crystal & system & functional & remark & result \\
\hline
a-HfO$_2$ slab with 6.7 surface OH per nm² & reaction [C6H6N]* + Hf(OiPr)4 → OiPr* + [C6H6N]Hf(OiPr)3 (Hf(OiPr)4 = tetraisopropoxohafnium) at a full inhibitor layer of aniline (bound by aniline + OH* → C6H6N* + H2O; 4.2 per nm²), less one molecule per cell,, 1.19 nm² supercell & ωB97M-V//r²SCAN+rVV10 & not checked against measurements; in the adsorbed product the ligand only bridges to the surface; one patch of a glass that a learned potential made & ΔE$_{rxn}$ (separated reactants → adsorbed products) -1.34 eV \\
pristine W(110) & reaction [C3H4F3S]* + MoCl5 → Cl* + [C3H4F3S]MoCl4* at a full inhibitor layer of CF3C2H4SH (bound by CF3C2H4SH → C3H4SF3* + ½ H2; 6.1 per nm²), less one molecule per cell,, 1.48 nm² supercell & rev-vdW-DF2//r²SCAN+rVV10 & not checked against measurements; the reference layer relaxed to a lower form & ΔE$_{rxn}$ (separated reactants → adsorbed products) -2.92 eV; reaction energy from the separated reactants to the separated products 0.26 eV \\
SiOCH model surface of methylated a-SiO$_2$ (2.8 Si-CH$_3$/nm², 1.4 OH/nm²) & reaction [C9H17N2]* + Ru(tmm)(CO)3 → [C9H17N2]Ru(tmm)(CO)2* + CO (Ru(tmm)(CO)3 = tricarbonyl(trimethylenemethane)ruthenium) at a full inhibitor layer of 1,3-diisopropylimidazol-2-ylidene (bound by IiPr + H* → C9H17N2*; 0.7 per nm²), 1.45 nm² supercell & r²SCAN+rVV10 & not checked against measurements; a product has no bond to the surface, and might desorb; one patch of a glass that a learned potential made; the slab may have a lower form & ΔE$_{rxn}$ (separated reactants → adsorbed products) 1.60 eV \\
pristine Cu(100) & reaction C4H9S* → C4H9* + S* at a full inhibitor layer of butanethiol (bound by BuSH → C4H9S* + ½ H2; 5.9 per nm²), 1.01 nm² supercell & r²SCAN+rVV10 & this method missed its lab check on layers' densities and losses; the products may lie far above their lowest places & ΔE$_{rxn}$ to the adsorbed products 0.30 eV \\
1 ML H(fcc)/Ru(0001) & reaction RuCp2 → C10H9Ru* + H* (by C-H scission; RuCp2 = bis(cyclopentadienyl)ruthenium), 1.01 nm² supercell & RPBE//r²SCAN+rVV10 & not checked against measurements & reaction energy with the products still adsorbed and the surface annealed, referenced to the separated reactants 2.13 eV \\
pristine TiN(100) & reaction [C5H8N]* + Ru(tmm)(CO)3 → [C5H8N]Ru(tmm)(CO)2* + CO (Ru(tmm)(CO)3 = tricarbonyl(trimethylenemethane)ruthenium) at a full inhibitor layer of pentanenitrile (bound by BuCN → C5H8N* + ½ H2; 2.8 per nm²), less one molecule per cell,, 1.78 nm² supercell & r²SCAN+rVV10 & not checked against measurements & ΔE$_{rxn}$ (separated reactants → adsorbed products) 0.64 eV; reaction energy from the separated reactants to the separated products 0.43 eV \\